First-principles data

When an isolated HfO2(111) slab of 5 cation planes constructed from the rhombohedral R3 phase (indexed on a 5.1 × 5.1 × 5.1 Å cell, with 4 H2O taken up on each face per 44 Å² cell, faces named by its polarization as cut) is calculated with PBEsol on r2SCAN+rVV10 geometries (remark: the same calculation in r2SCAN+rVV10 missed its lab check; the film left that phase as it relaxed, and what it became depends on the search; rough, as the bare film leaves this phase), the integral adsorption energy per H2O, starting from the uncovered film (negative for exothermic uptake) is -1.116 eV. We ran r2SCAN+rVV10 on bis(cyclopentadienyl)dimethylhafnium adsorbed on Si(100)-2×1:H, with a single H on every dimer atom (1.18 nm² surface unit cell) (remark: not checked against measurements) and found that its molecular adsorption energy, E(surface + molecule) − E(surface) − E(molecule) is -0.52 eV. We ran HSE06 on Ge_N in wurtzite gallium nitride (charge +1, spin 1, about C3v symmetry, nucleus: Ga with 4 N at 1.94 to 1.96 Å, 3.75 Å from the atom with the most spin, mean of 3 alike) and found that its ⁶⁹Ga nuclear quadrupole coupling eQV_zz/h is -4.04 MHz, its asymmetry of the EFG tensor is 0.46, its net spin within the atom's Voronoi cell is -0.002 electrons, its s-projected spin magnetization within the atom's PAW sphere is -0.001 electrons and its Np↑ − Np↓ in the atom's PAW sphere is -0.002 electrons. We ran ωB97M-V//ωB97X-D3(BJ) on the addition reaction MoO2I2 + H2 → MoH(O)(OH)I2 in the gas phase (remark: not checked against measurements) and found that its molar reaction enthalpy ΔrH at T = 298 K is 20.6 kJ/mol, its Gibbs free energy of the products relative to the reactants at 100 °C and 1 bar is 60.9 kJ/mol, its Gibbs free energy of the products relative to the reactants at 200 °C and 1 bar is 72.4 kJ/mol, its Gibbs free energy of the products relative to the reactants at 300 °C and 1 bar is 84.0 kJ/mol and its Gibbs free energy of the products relative to the reactants at 400 °C and 1 bar is 95.7 kJ/mol. We ran LAK on r2SCAN geometries on an In atom (with a share of the trapped electrons; neighbours O at 2.10, 2.12, 2.32 and 2.40 Å; nearest metal In at 2.77 Å; 2.47 Å from the defect) at interstitial H (charge -1; as a hydroxyl; nearest metals In at 2.5 Å, In at 2.7 Å, Ga at 2.8 Å, In at 2.8 Å and In at 2.9 Å) in In-Ga-Zn oxide (amorphous, 2:2:1 metal atomic ratio) (remark: such values missed their lab check, which had only other elements; a learned potential made the glass; metals trap two of the electrons, and in HSE06 such forms are almost never as stable as charge +1; the sign means little, as η is near 1) and found that its ¹¹⁵In NQCC (C_Q) is -249 MHz and its asymmetry ηQ of the quadrupole coupling tensor is 0.92. We ran HSE06 ΔSCF on r2SCAN+rVV10 geometries on a surface N atom (bonded to 2 H and Si, and to Si of the adsorbate; 0.9 Å below the adsorbate-free surface's top heavy atom) beside intact adsorbed SiF4 on amorphous Si3N4 with NH2 and NH surface densities of 4.3 and 4.3 nm⁻², respectively (0.86 nm⁻² coverage) (remark: its lab check passed, but had no case like this; one small patch, and a learned potential made the glass; the surface is metastable, as it has a lower form; at best metastable, as a reacted form is lower) and found that its N 1s core-level binding energy (CLBE, from the surface's pre-adsorption vacuum level, aligned to one measured peak) is 403.76 eV and its N 1s relative binding energy (substrate line set to zero) is 2.69 eV. We ran r2SCAN on H at the Σ5 (001) twist boundary in face-centred cubic Cu (one solute per 0.64 nm² of boundary area) (remark: only its sign was checked against measurements) and found that its solute-induced change in the work of separation per solute atom in the Rice-Wang model, lowest-energy site on either fracture surface (negative = embrittling) is -0.54 eV and its W_sep(segregated) − W_sep(clean), solute at the lowest-energy site on either fracture surface is -0.14 J m-2. When a Ta atom (in Cl4Ta; bonded to 4 Cl, and to 2 Si and 2 Ti of the surface) of reacted TaCl5 (split into Cl4Ta (on Si and Ti) and Cl (on Ti)) on clean C54-TiSi2(001) (0.64 nm⁻² coverage) is calculated with PBEsol ΔSCF on r2SCAN+rVV10 geometries (remark: its lab check passed, but had no case like this; the thin slab distorts; the surface is metastable, as it has a lower form; its calibration, in a metal, may not carry over; other products may be lower; less sure for a transition metal in a compound), the binding energy Eb of the tantalum 4f7/2 level with respect to the Fermi energy after calibration to one experimental line is 23.36 eV. We ran transition-state theory on r2SCAN+rVV10 on the reaction O-MoCl4* + H2O → O-MoCl3(OH)* + HCl (co-reactant's ligand exchange; following O-H* + MoCl5 → O-MoCl4* + HCl; the grafted Mo is bonded to one O of the surface) on α-cristobalite SiO2(101) terminated by 4.9 non-geminal single silanol groups per nm² (surface cell area 1.63 nm²) (remark: this method missed its lab check on barriers; a lower path may exist; the products lie above the transition state) and found that its log10 of the rate constant in s⁻¹ from the adsorbed state at 400 °C is 5.8. We ran r2SCAN+rVV10 on rocksalt-structured Al0.67Sc0.33N with substitutional Si (12.5% of cation sites) and charge-compensating cation vacancies (4.17% of cation sites) (fully relaxed, single Al24Sc16Si6N48 SQS) and found that its mean qB(Al) is 2.52 e, its mean qB(Sc) is 1.90 e, its mean qB(Si) is 3.07 e and its mean qB(N) is -2.28 e. When H interstitial defect in a low-density amorphous InGaZnO4 network (5.24 g cm⁻³) is calculated with HSE06 (remark: a learned potential made the glass; not checked against measurements; in r2SCAN it would probably ionise first at some sites), the σ(Ea,min) over sites for a single metal-to-metal H hop, q = -1 is 0.28 eV. We ran r2SCAN on interstitial H in amorphous In-Ga-Zn-O with an In:Ga:Zn atomic ratio of 1:3:6 (model 7 (154 atoms/cell)) (remark: a learned potential made the glass; not checked against measurements; the RPA puts such levels lower in energy) and found that its (+1/-1) CTL below the CBM (minimum-energy site for each charge, hydridic H only at -1) is -0.58 eV and its CTL (+1/-1) depth from the CBM, most stable site at each charge is -0.47 eV.